First-principles data

* orthorhombic CoPt6Pd5 in Cmmm, #65: PBEsol+DMFT largest long-lived d-shell local moment in the paramagnetic state 1.735 Bohr magnetons, max. d-shell μ_inst 1.962 Bohr magnetons
* cubic ordered Mg0.5Zn0.5Co2S4 in F-43m, #216, -3% (111) biaxial strain: HSE06 hybrid DFT theoretical smallest direct gap 2.232 eV, strain-induced change in total energy 21.71 meV atom⁻¹, mean in-plane stress (negative in compression) -7.246 GPa
* monoclinic IrCu11 in C2/m, #12: BLYP theoretical electronic band gap 0.00 eV
* orthorhombic Al2SiO5 in Cmcm, #63: DFT-LDA enthalpy of formation -3.30 eV atom⁻¹ [observed: Al2SiO5 (sillimanite, Pnma): formation enthalpy -2586.1 kJ/mol (298.15 K)]
* rhombohedral ordered Sr0.5Ca0.5SO4 in R-3, #148, -0.8% [0001] uniaxial strain: HSE06+BSE binding energy E_bind of the lowest momentum-direct exciton 1.144 eV, BSE refractive index at 589 nm 1.710
* HfSi5N8 in I-4: GW (G₀W₀@HSE06) theoretical electronic band gap 5.17 eV
* tetragonal V2Al in I4/mcm, #140: AM05 (remark: doubtful) structural energy difference relative to the I4/mmm form 266.2 meV atom⁻¹
* monoclinic YAgGa in C2/m, #12: BEEF-vdW enthalpy of formation -0.46 eV atom⁻¹